Crystal; Space group; Case; Functional; Remark; Pair binding energy (negative = bound) [eV]
triclinic Al10Pb2Ga13N25; #1; middle dopant–dopant configuration; r²SCAN+rVV10; -; -0.158
triclinic Sn2Zn2Cu4SeS7; #1; closely spaced impurity pair; MS0; doubtful: it includes the strain energy of another functional's geometry; -0.024
monoclinic Al7Ti4Ge; #5; two widely spaced dopants; PET-OMAD-S (machine-learned potential); -; 0.080
triclinic Au6CdMg9; #1; middle dopant–dopant configuration; HSE12s; doubtful: it includes the strain energy of another functional's geometry; 0.065
monoclinic AuSi7C8; #8; closely spaced impurity pair; PET-OMat-S (machine-learned potential); -; -1.180
W9Mo2Si16; P1; far pair; HSE06; doubtful: it includes the strain energy of another functional's geometry; -1.195
rhombohedral FeNb8S9; #160; closely spaced impurity pair; r²SCAN; doubtful: the cells may be in different spin or electronic states, so their differences needn't come from the stated change; -0.765
triclinic Hg5NaS6; #1; two widely spaced dopants; MS-PBEl; doubtful: it includes the strain energy of another functional's geometry; -0.521
triclinic PtPd8Te6; #1; two widely spaced dopants; SevenNet-0 (machine-learned potential); -; -0.190
monoclinic Pd25Zn2Ta9; #8; closely spaced impurity pair; r²SCAN+SOC; doubtful: it includes the strain energy of another functional's geometry; 0.476
VAu7Cu8; C2/m; far pair; r²SCAN; doubtful; -0.071
triclinic BeSe8; #1; closely spaced impurity pair; HSE06+D3(BJ); doubtful: it includes the strain energy of another functional's geometry; -0.861
rhombohedral Rh4BaSO7; #166; two widely spaced dopants; r²SCAN; -; -0.061
Pt8ZrSn7; C2/m; close pair; CHGNet 0.3.0 (machine-learned potential); -; 0.050
triclinic Sn4Pb8S9BrSe2; #1; middle dopant–dopant configuration; MACE-MPA-0 (machine-learned potential); doubtful: it includes the strain energy of another functional's geometry; 0.198
Re3Cl8F; Cm; far pair; rVV10; doubtful: the reference from which the result counts may be unsound; -0.312
Zr6PS9Te2; -; free-standing 2D crystal, closely spaced impurity pair; HSE06; doubtful: it includes the strain energy of another functional's geometry; -1.160
Ir8SiO15; P1; middle pair; SG4; doubtful: it includes the strain energy of another functional's geometry; -0.575
triclinic In3Sn2Mg19; #1; closely spaced impurity pair; HSE06; doubtful: it includes the strain energy of another functional's geometry; 0.135
hexagonal Al4Ti12C7P; #187; two widely spaced dopants; PET-OMat-S (machine-learned potential); -; -0.192
monoclinic Ru17Zr; #12; closely spaced impurity pair; GGA-PBEsol; doubtful; 0.195
monoclinic Rh2AuIr13; #5; two widely spaced dopants; r²SCAN+SOC; doubtful: it includes the strain energy of another functional's geometry; 0.045
rhombohedral Zn2Si33C35; #146; two widely spaced dopants; PET-OMat-S (machine-learned potential); -; 0.126
Ta7BiGa4C4; Cm; close pair; TM; doubtful: it includes the strain energy of another functional's geometry; -1.274